First-principles data

* Cu2GaS3 [#44]: DFT-r2SCAN Cu 3d contribution to N(EF) in states per eV per Cu atom 0.67, Ga 4s contribution to N(EF) in states per eV per Ga atom 0.010, Ga 4p contribution to N(EF) in states per eV per Ga atom 0.036, S 3p contribution to N(EF) in states per eV per S atom 0.51
* ErCuP2 [#62]: DFT-r2SCAN Er 5d contribution to N(EF) in states per eV per Er atom 0.099, Cu 3d contribution to N(EF) in states per eV per Cu atom 0.071, P 3p contribution to N(EF) in states per eV per P atom 0.13
* BaSr3In2 [#26]: DFT-r2SCAN Ba 5d contribution to N(EF) in states per eV per Ba atom 0.38, Sr 4d contribution to N(EF) in states per eV per Sr atom 0.33, In 5s contribution to N(EF) in states per eV per In atom 0.010, In 5p contribution to N(EF) in states per eV per In atom 0.91
* MgHfPd6 [#123]: DFT-r2SCAN Hf 5d contribution to N(EF) in states per eV per Hf atom 0.49, Pd 4d contribution to N(EF) in states per eV per Pd atom 0.59
* BaRuIrSi2 [#119]: DFT-r2SCAN Ba 5d contribution to N(EF) in states per eV per Ba atom 0.31, Ru 4d contribution to N(EF) in states per eV per Ru atom 0.51, Ir 5d contribution to N(EF) in states per eV per Ir atom 0.24, Si 3p contribution to N(EF) in states per eV per Si atom 0.20
* Au6AlSn [#12]: DFT-r2SCAN Au 5d contribution to N(EF) in states per eV per Au atom 0.067, Al 3p contribution to N(EF) in states per eV per Al atom 0.25, Sn 5s contribution to N(EF) in states per eV per Sn atom 0.072, Sn 5p contribution to N(EF) in states per eV per Sn atom 0.39
* Tl2MnBr4Cl [P4/mmm]: r²SCAN+U+rVV10 Tl 6s contribution to N(EF) in states per eV per Tl atom 0.002, Tl 6p contribution to N(EF) in states per eV per Tl atom 0.004, Mn 3d contribution to N(EF) in states per eV per Mn atom 0.33, Br 4p contribution to N(EF) in states per eV per Br atom 0.18, Cl 3p contribution to N(EF) in states per eV per Cl atom 0.17
* La2AlSe [#63]: r²SCAN+rVV10 La 5d contribution to N(EF) in states per eV per La atom 0.81, La 4f contribution to N(EF) in states per eV per La atom 0.082, Al 3p contribution to N(EF) in states per eV per Al atom 0.43, Se 4p contribution to N(EF) in states per eV per Se atom 0.036